First-principles data

HSE06 on r2SCAN+rVV10 geometries run on tetragonal (P42/nmc) Hf0.5Zr0.5O2 with S on 3.12% of the anion sites, stress-free, one quasi-random Hf16Zr16O62S2 cell (remark: the same calculation in r2SCAN+rVV10 missed its lab check; the tetragonal cell is distorted, and is tetragonal only on average) finished: energy relative to the polar Pca21 phase = 45.2 meV per formula unit
GGA-PBEsol run on Y/Ti co-doped Hf0.5Zr0.5O2 (6.25/3.12 cat.%, antipolar o-phase, Pbca) with 1.56% of its O sites vacant for charge balance, zero stress, one Zr15Hf14Y2TiO63 special quasirandom structure (SQS) (remark: not checked against measurements) finished: energy relative to the polar Pca21 phase = -7.3 meV per formula unit
r2SCAN+rVV10 run on Ce-doped t-ZrO2 (P42/nmc) at 6.25% of cation sites, with dopants filling successive neighbouring cation planes perpendicular to the polar-phase b axis, Zr30Ce2O64 supercell, zero stress (remark: this method missed its lab check) finished: energy relative to the polar Pca21 phase = 17.8 meV per formula unit
HSE06 on r2SCAN+rVV10 geometries run on Lu-doped monoclinic HfO2 (P21/c) with Lu on 18.8% of cation sites and charge-compensating vacancies on 4.69% of O sites, zero stress, one Hf26Lu6O61 special quasirandom structure (SQS) (remark: not checked against measurements; the polar phase is strongly distorted; a more distorted form of the stress-free polar phase is lower) finished: energy relative to the polar Pca21 phase = -38.5 meV per formula unit
HSE06 on r2SCAN+rVV10 geometries run on monoclinic (P21/c) Hf0.5Zr0.5O2 with Ga on 6.25% of the cation sites, Sc on 6.25% of the cation sites and compensating vacancies on 3.12% of the O sites, stress-free, one quasi-random Hf14Zr14Ga2Sc2O62 cell (remark: not checked against measurements; a more distorted form of the stress-free polar phase is lower) finished: energy relative to the polar Pca21 phase = -57.9 meV per formula unit
r2SCAN+rVV10 run on Yb-doped monoclinic ZrO2 (P21/c) with Yb on 18.8% of cation sites and charge-compensating vacancies on 4.69% of O sites, zero stress, one Zr26Yb6O61 special quasirandom structure (SQS) (remark: not checked against measurements; the polar phase is strongly distorted; the monoclinic phase is strongly distorted) finished: energy relative to the polar Pca21 phase = -9.5 meV per formula unit
DFT-LDA run on monoclinic (P21/c) HfO2 with Gd on 6.25% of the cation sites, Ce on 3.12% of the cation sites and compensating vacancies on 1.56% of the O sites, stress-free, one quasi-random Hf29Gd2CeO63 cell (remark: not checked against measurements) finished: energy relative to the polar Pca21 phase = -24.3 meV per formula unit
GGA-PBEsol run on Y/Gd co-doped ZrO2 (6.25/6.25 cat.%, antipolar o-phase, Pbca) with 3.12% of its O sites vacant for charge balance, zero stress, one Zr28Y2Gd2O62 special quasirandom structure (SQS) (remark: not checked against measurements; a more distorted form of the stress-free polar phase is lower) finished: energy relative to the polar Pca21 phase = -14.9 meV per formula unit
HSE06 on r2SCAN+rVV10 geometries run on monoclinic (P21/c) ZrO2 with Al on 3.12% and Y on 3.12% of cation sites and compensating vacancies on 1.56% of O sites, zero stress, one Zr30AlYO63 special quasirandom structure (SQS) (remark: not checked against measurements) finished: energy relative to the polar Pca21 phase = -54.1 meV per formula unit
GGA-PBEsol run on Hf0.5Zr0.5O2, tetragonal, S.G. P42/nmc, 9.38% of cation sites occupied by Si, zero stress, one Zr15Hf14Si3O64 special quasirandom structure (SQS) (remark: the same calculation in r2SCAN+rVV10 missed its lab check; the tetragonal cell is distorted, and is tetragonal only on average) finished: energy relative to the polar Pca21 phase = -59.3 meV per formula unit
r2SCAN+rVV10 run on Sr-doped, O-deficient tetragonal HfO2 (P42/nmc) with Sr on 6.25% of cation sites and compensating vacancies on 3.12% of O sites, zero stress, one Hf30Sr2O62 special quasirandom structure (SQS) (remark: this method missed its lab check; the tetragonal cell is distorted, and is tetragonal only on average) finished: energy relative to the polar Pca21 phase = -13.9 meV per formula unit
HSE06 on r2SCAN+rVV10 geometries run on lutetium and tantalum co-doped o-Hf0.5Zr0.5O2 (Pbcn), dopant contents 3.12% Lu and 3.12% Ta of cation sites, zero stress, one Hf15Zr15LuTaO64 special quasirandom structure (SQS) (remark: not checked against measurements) finished: energy relative to the polar Pca21 phase = 13.9 meV per formula unit